First-principles data

Crystal; Symmetry; Case; Functional; Result
Sc2In4O9; P-3c1; -; r²SCAN; "largest eigenvalue of κ_lat (r2SCAN, phonon BTE, T = 300 K) 10.42 W/m·K; r2SCAN gain in phonon thermal conductivity at 300 K with all elements monoisotopic 0.5 %"
Cu2BeSiTe4; I-42m, no. 121; -; r2SCAN+rVV10; largest eigenvalue of κ_lat (r2SCAN, phonon BTE, T = 300 K) 15.83 W/m·K
Hg2SnSiP4; I-4, no. 82; -; r²SCAN; "largest eigenvalue of κ_lat (r2SCAN, phonon BTE, T = 300 K) 2.12 W/m·K; r2SCAN gain in phonon thermal conductivity at 300 K with all elements monoisotopic 1.0 %"
Ti2SnO6; P-31m, no. 162; -; r²SCAN; largest eigenvalue of κ_lat (r2SCAN, phonon BTE, T = 300 K) 7.98 W/m·K
La2HgS4; C2/m, no. 12; -; r²SCAN; largest eigenvalue of κ_lat (r2SCAN, phonon BTE, T = 300 K) 3.20 W/m·K
FePS; P21/c, no. 14; -; r²SCAN; "largest eigenvalue of κ_lat (r2SCAN, phonon BTE, T = 300 K) 66.29 W/m·K; r2SCAN gain in phonon thermal conductivity at 300 K with all elements monoisotopic 5.4 %"
B1 SrO; -; -; r²SCAN; largest eigenvalue of κ_lat (r2SCAN, phonon BTE, T = 300 K) 13.31 W/m·K
Na5TaO5; C2/c, no. 15; -; r²SCAN; largest eigenvalue of κ_lat (r2SCAN, phonon BTE, T = 300 K) 3.70 W/m·K
YBi(PO4)2; I-4m2, no. 119; -; r²SCAN; largest eigenvalue of κ_lat (r2SCAN, phonon BTE, T = 300 K) 9.29 W/m·K
BeSnAsP; Cc; -; r²SCAN; largest eigenvalue of κ_lat (r2SCAN, phonon BTE, T = 300 K) 28.78 W/m·K
AgIn3P2Te2; P-4m2, no. 115; -; r²SCAN; largest eigenvalue of κ_lat (r2SCAN, phonon BTE, T = 300 K) 3.14 W/m·K
GaSiTe; R-3m; -; r2SCAN+rVV10; largest eigenvalue of κ_lat (r2SCAN, phonon BTE, T = 300 K) 33.66 W/m·K
ordered Ga0.75Al0.25Sb; P-43m, no. 215; -; r²SCAN; largest eigenvalue of κ_lat (r2SCAN, phonon BTE, T = 300 K) 40.69 W/m·K
CdGa4As4S; R3m, no. 160; -; r²SCAN; largest eigenvalue of κ_lat (r2SCAN, phonon BTE, T = 300 K) 19.36 W/m·K
stannite Cu2ZnSiTe4; -; -; r²SCAN; largest eigenvalue of κ_lat (r2SCAN, phonon BTE, T = 300 K) 9.22 W/m·K
ordered Mg0.25Zn0.75O; Pmn21, no. 31; temperature: 300; r²SCAN; "largest eigenvalue of κ_lat (r2SCAN, phonon BTE, T = 300 K) 30.55 W/m·K; average lattice thermal conductivity κL at 300 K without isotope scattering (Boltzmann transport equation, r2SCAN) 29.93 W/m·K; 4ph scattering rate Γ_4ph normalised by the total rate for heat-carrying modes at 300 K (BTE with r2SCAN force constants) 8.0 %; thermal-conductivity-weighted median phonon mean free path at 300 K from r2SCAN BTE calculations 136.1 nm; κph,a (300 K, r2SCAN BTE) 26.82 W/m·K; b-axis lattice thermal conductivity at 300 K from the Boltzmann transport equation with r2SCAN 26.52 W/m·K"